- wurtzite aluminum nitride (space group No. 186), tantalum atom occupying an aluminum lattice site, charge -1, spin 3/2, about Cs symmetry, nucleus: N with 3 Al at 1.82 to 1.86 Å and 1 Ta at 2.08 Å, 2.08 Å from the atom with the most spin, mean of 2 alike: PBEsol on HSE06 geometries (remark: sensitive to the k-mesh) ¹⁴N Fermi contact hyperfine constant 2.59 MHz, ¹⁴N anisotropic hyperfine constant b (A∥ = a + 2b) -0.87 MHz, spin-up minus spin-down electron count in the atom's Voronoi cell 0.146 electrons